First-principles data

crystal	space group	functional	volume [A^3/atom]
NaBC	P-6m2	LAK	9.4